Simulation summary

Compound; Space group; Case; Functional; Remark; Result
Zn₂CrAl₃O₈; R-3m, No. 166; manganese incorporated on the chromium sublattice (MnCr), 1 out of 4; PBEsol; -; "net spin moment of the cell 13 μB; largest spin moment on one atom 3.353 μB"
Eu₃GaO₆; Cmc2₁, No. 36; neutral xenon interstitial (Xeᵢ), 40-atom host supercell, chemical potentials taken from the elemental phases; PBEsol; -; formation energy 7.65 eV
Rh₄Co₅ (100); I4/mmm, No. 139; slab thickness = 7.7 Å; HSE06; doubtful; work function 4.54 eV
CoVO₄ (001); C2/m, No. 12; slab thickness = 17.8 Å; HISS; doubtful: it includes the strain energy of another functional's geometry; surface energy 1.02 J/m2
PdCu3Au; Cm; -; r2SCAN; -; calculated band gap 0.00 eV
ordered Zr₀.₂₅Ti₀.₇₅Zn₂; P3m1, No. 156; -; PBEsol; -; "density of states within about 0.4 eV of the Fermi level 0.716 states/eV per atom; spin polarisation near the Fermi level -12.30 %; largest spin moment on one atom 1.094 μB"
Hg3Zn5S8; Pm; neutral Hg vacancy (site 1 of 3), 32-atom cell; HSE06; doubtful: the moment doesn't fit the electron count, so bands are partly filled on this k-mesh; "calculated widest gap near the Fermi level 1.525 eV; calculated gap between filled and empty levels 0.000 eV; net spin moment of the cell 1 μB; largest spin moment on one atom 0.357 μB"
Ca2Nb2O7; Fd-3m; Na substituting for Ca, 1 in 8; WC; -; "net spin moment of the cell 1 μB; largest spin moment on one atom 0.363 μB"
CdB₂GeO₆; R-3, No. 148; bismuth incorporated on the cadmium sublattice (BiCd), 1 out of 4; EV93; -; "calculated widest gap near the Fermi level 3.917 eV; calculated gap between filled and empty levels 0.000 eV"
LaCrCl₆; Fm-3m, No. 225; -; RS-DDH; -; magnetic moment 0.38 μB/atom
AuBiOS; Cmme, No. 67; silicon incorporated on the bismuth sublattice (SiBi), 1 out of 8; r2SCAN+SOC; -; density of states within about 0.4 eV of the Fermi level 0.135 states/eV per atom
Ir₂Cu₃Al₃ (11-20); P3m1, No. 156; slab thickness = 10.4 Å; PBEsol; -; work function 4.77 eV
HfVF₆; Fm-3m, No. 225; niobium incorporated on the vanadium sublattice (Nb_V), 1 out of 4; r2SCAN; -; "lattice constant a 8.202 Å; mean distance from the doped site to its 6 nearest neighbours 2.129 Å; change in volume per atom 2.903 %"
CoCuSn2; P-6m2; (11-20) surface, 6.0 Å film; PBEsol; -; magnetic moment 0.11 μB/atom
In₆AlGaPtO₈; F-43m, No. 216; -; PBEsol; -; "shear modulus (Hill average) 56.38 GPa; Young's modulus (Hill average) 149.1 GPa; highest zone-centre vibration of the computed cell 612.6 cm⁻¹; energy of mixing from In6Ga2PtO8 and In6Al2PtO8 in the Fm-3m structure -0.060 meV/atom; Poisson's ratio (Hill average) 0.322; longitudinal speed of sound in a polycrystal 5.392 km/s"
Li₉Sb₂As; Immm, No. 71; -; PBEsol+D3(BJ); -; volume 15.1 Å³/atom